Calculated properties

Ir4SbAs3S4 (R3) was studied in HSE06 hybrid DFT, where its atomic volume equals 17 Å^3/atom.
The point defect Hᵢ× in SnGe (Cm, #8) (36-atom cell) was studied in HSE06 hybrid DFT, where its density of electronic states g(E) within roughly 0.4 eV on either side of the Fermi level equals 0.131 states/eV per atom.